{"compound": "Rb2AgRhI6", "space_group": "I4/m", "system": "no spin", "method": "r2SCAN+rVV10", "ΔHf [eV atom⁻¹]": -0.84}
{"compound": "orthorhombic Ba2BiBrCl6", "space_group": "Imm2", "method": "r2SCAN+rVV10", "remark": "without LO-TO splitting", "highest phonon wavenumber at q = 0 (without LO–TO splitting) [cm-1]": 238}